Simulation summary

ZnGa<sub>2</sub>SnN<sub>4</sub> (space group Pmn2<sub>1</sub>)
functional: DFT-HSE06
calculated energy gap: 2.1 eV

Ga2SnS3 (space group P3m1)
functional: DFT-HSE06
calculated energy gap: 1.9 eV

Pt<sub>3</sub>Bi<sub>2</sub>Sb (space group P6<sub>3</sub>/mmc)
functional: r2SCAN+rVV10
calculated energy gap: 0.0 eV

MgGaGeAs3 (space group Cc)
functional: DFT-HSE06
calculated energy gap: 1.5 eV

KTa2Co2BiSb2 (space group P3m1)
functional: DFT-HSE06
calculated energy gap: 0.5 eV

TlCuHfTe<sub>3</sub> (space group Pnma)
functional: DFT-HSE06
calculated energy gap: 0.6 eV

Mg<sub>2</sub>ZnSb<sub>6</sub> (space group I4<sub>1</sub>22)
functional: DFT-HSE06
calculated energy gap: 0.1 eV

MgIn<sub>4</sub>Se<sub>7</sub> (space group P2<sub>1</sub>)
functional: HSEsol
calculated energy gap: 1.6 eV

Na<sub>2</sub>TaNbO<sub>4</sub> (space group Pmma)
functional: DFT-HSE06
calculated energy gap: 2.3 eV

Cs<sub>5</sub>As<sub>6</sub>I (space group P-6m2)
functional: DFT-HSE06
calculated energy gap: 0.4 eV

Cs2CdTiO4 (space group I-4)
functional: DD-RSH-CAM with spin-orbit coupling
calculated energy gap: 6.5 eV

PbGeTeSe (space group R3m)
functional: DFT-HSE06
calculated energy gap: 1.0 eV

Zn<sub>4</sub>SnS<sub>6</sub> (space group C222)
functional: HSEsol
calculated energy gap: 2.7 eV

Sc<sub>2</sub>IrPt (space group Fm-3m)
functional: DFT-r2SCAN
calculated energy gap: 0.0 eV

wurtzite-derived CdGeN<sub>2</sub>
functional: DD-r2SCANH with spin-orbit coupling
calculated energy gap: 2.6 eV

BeSi<sub>7</sub>B<sub>55</sub>As<sub>7</sub> (space group P1)
functional: DFT-HSE06
calculated energy gap: 2.2 eV